Task: estimate the DFT-PBE result for a sheet of TiSSe (on the lattice of SnSSe) (remark: doubtful).
Answer: E_vac − E_CBM 5.58 eV

Task: estimate the DFT-PBEsol result for a sheet of SnO.
Answer: E_vac − E_CBM 3.01 eV

Task: estimate the DFT-PBE result for a sheet of GeSnSe4.
Answer: E_vac − E_CBM 5.55 eV

Q: What does DFT-PBE give for a sheet of W₂MoTe₂SSe₃ (in-plane εxx = εyy = -1.5%) (remark: doubtful)?
A: The E_vac − E_CBM is 3.45 eV.

Q: What does RPBE give for a sheet of YInSe2Cl2 (remark: doubtful)?
A: The E_vac − E_CBM is 3.96 eV.

Q: What does DFT-PBEsol give for a sheet of CdBiSe₂Cl?
A: The E_vac − E_CBM is 4.92 eV.

Q: What does DFT-PBE give for a sheet of InGaSeTe (remark: doubtful)?
A: The E_vac − E_CBM is 3.90 eV.

Q: What does DFT-PBEsol give for a sheet of PbSe (-0.5% uniaxial strain in its plane, at right angles to a shortest lattice vector)?
A: The E_vac − E_CBM is 3.31 eV.

Q: What does DFT-HSE06 give for a sheet of ZrS₂ (uniaxial strain of +1% parallel to the shortest primitive vector)?
A: The E_vac − E_CBM is 4.96 eV.

Q: What does PW91 give for a sheet of GeSe (in-plane εxx = εyy = -2%)?
A: The E_vac − E_CBM is 3.46 eV.

Q: What does MS2 give for a sheet of In₃GaS₄ (cell parameters taken from In₃GaSe₄) (remark: doubtful)?
A: The E_vac − E_CBM is 4.79 eV.

Task: estimate the r2SCAN+rVV10 result for a sheet of Sn₃GeO₄.
Answer: E_vac − E_CBM 2.61 eV

Task: estimate the revTPSS result for a sheet of HfTiS2Se2 (+1.6% biaxial strain in its plane).
Answer: E_vac − E_CBM 5.46 eV

Task: estimate the rSCAN result for a sheet of InBr3.
Answer: E_vac − E_CBM 4.21 eV

Task: estimate the DFT-PBEsol result for a sheet of SnSO₄ (in-plane εxx = εyy = +1%).
Answer: E_vac − E_CBM 3.53 eV

Q: What does DFT-r2SCAN give for a sheet of GaSe?
A: The E_vac − E_CBM is 3.58 eV.

Q: What does HSE06@PBE give for a sheet of Ga₄Te₂SeS (remark: doubtful)?
A: The E_vac − E_CBM is 3.77 eV.

Q: What does HSE06@PBE give for a sheet of Ga₄SSe₂Te₃ (remark: doubtful)?
A: The E_vac − E_CBM is 3.94 eV.

Q: What does HSEsol give for a sheet of HfSnS₄?
A: The E_vac − E_CBM is 6.15 eV.

Q: What does HSE06@PBE give for a sheet of PtSSe (in-plane εxx = εyy = +2.4%) (remark: doubtful)?
A: The E_vac − E_CBM is 4.48 eV.

Task: estimate the PBE+D3 result for a sheet of BiSbTe₃ (in-plane εxx = εyy = +3%) (remark: doubtful).
Answer: E_vac − E_CBM 4.07 eV

Q: What does DFT-PBEsol give for a sheet of InS (uniaxial strain of -2.4% parallel to the shortest primitive vector)?
A: The E_vac − E_CBM is 4.45 eV.

Q: What does revTPSS give for a sheet of SnGeSe2 (+1% biaxial strain in its plane) (remark: doubtful)?
A: The E_vac − E_CBM is 3.62 eV.

Task: estimate the DFT-PBEsol result for a sheet of Sc2As2SeS3Te2 (remark: doubtful).
Answer: E_vac − E_CBM 4.93 eV